Computed values

With r2SCAN+rVV10, we obtain for a full inhibitor layer of methanesulfonic acid (bound by MeSO3H → CH3SO3* + ½ H2) on Cu(111) (clean surface) (1.48 nm² cell, 5.4 molecules per nm²) a workfunction of 4.06 eV.
With rev-vdW-DF2, we obtain for atomic aluminum overlayer on the molybdenum (111) surface (1.2 nm² cell) a surface work function at 0.8 adsorbates/nm² of 4.33 eV, a mean Bader partial charge summed over each adsorbate, at 0.8 adsorbates per square nanometer of 0.37 e, a surface work function at 5.8 adsorbates/nm² of 4.72 eV, a mean Bader partial charge summed over each adsorbate, at 5.8 adsorbates per square nanometer of 0.48 e, a surface work function at 6.7 adsorbates/nm² of 4.64 eV and a mean Bader partial charge summed over each adsorbate, at 6.7 adsorbates per square nanometer of 0.44 e.
With rev-vdW-DF2, we obtain for an adlayer of tmm on Ru(10-11) (0.93 nm² cell, tmm: trimethylenemethane) a surface work function at 4.3 adsorbates/nm² of 4.08 eV and a mean Bader partial charge summed over each adsorbate, at 4.3 adsorbates per square nanometer of -0.54 e.
With PBEsol on rescaled r2SCAN geometries, we obtain for a free-standing 1.13 nm thick (110) film of CoSi2 in Fm-3m (6 atomic layers, with 5 F atoms/nm² adsorbed in an ordered layer on the top face) (remark: this method missed its lab check on elements' work functions) a work function Φ averaged over both faces of 5.25 eV.
Calculations on a freestanding 0.64 nm (001) film of TiSi2 (titanium disilicide) in Fddd, no. 70 (with a the shortest axis and c the longest, 3 atomic layers, with 5.1 F atoms/nm² adsorbed in an ordered layer on the top face) with r2SCAN (remark: this method missed its lab check on elements' work functions; magnetic here, unlike the bulk, perhaps spuriously) yield a work function Φ averaged over both faces of 4.93 eV.